Computed values

r2SCAN+rVV10 run on glassy IZO (In:Zn = 50:50) (remark: a learned potential made the glass) finished: high-frequency dielectric constant = 4.51, total static dielectric constant = 14.2
r2SCAN+rVV10 run on glassy Zr-Hf-Nb-O (cation ratio Zr:Hf:Nb = 57:33:10) (remark: a learned potential made the glass) finished: high-frequency dielectric constant = 4.60, total static dielectric constant = 22.2
r2SCAN+rVV10 run on glassy Si₃₈.₃Sr₂.₄O₁₉.₅N₃₉.₇ (remark: a learned potential made the glass) finished: high-frequency dielectric constant = 3.45, total static dielectric constant = 7.81
r2SCAN+rVV10 run on amorphous Ge85Al10La5 oxide (remark: a learned potential made the glass) finished: high-frequency dielectric constant = 2.83, total static dielectric constant = 7.20
r2SCAN+rVV10 run on glassy Al₂₆.₄Si₁₆.₂O₂₈.₇N₂₈.₇ (remark: a learned potential made the glass) finished: high-frequency dielectric constant = 3.46, total static dielectric constant = 9.17
r2SCAN+rVV10 run on glassy Zr-Hf-Y-Ti-O (cation ratio Zr:Hf:Y:Ti = 33:27:21:19) (remark: a learned potential made the glass) finished: high-frequency dielectric constant = 4.60, total static dielectric constant = 22.1
r2SCAN+rVV10 run on amorphous Y37Hf33Zr30 oxide (remark: a learned potential made the glass) finished: high-frequency dielectric constant = 4.27, total static dielectric constant = 21.4
r2SCAN+rVV10 run on glassy Hf-doped Al₂O₃ (7 cation % Hf) (remark: a learned potential made the glass) finished: high-frequency dielectric constant = 2.95, total static dielectric constant = 9.75